monoclinic HfO2 [P21/c], Mn on Hf's site, charge 0, spin 3/2, about C1 symmetry, nucleus: Hf with 7 O at 2.04 to 2.22 Å, 3.1 Å from the atom with the most spin by DFT-HSE06 (remark: hardly checked against measurements for such a metal; the isotropic part lacks core polarization) → ¹⁷⁷Hf A-tensor eigenvalue of smallest magnitude 7.50 MHz, hafnium-177 hyperfine interaction tensor eigenvalue with the middle absolute value 8.06 MHz, ¹⁷⁷Hf HFC principal value A_ii (greatest in magnitude) 9.34 MHz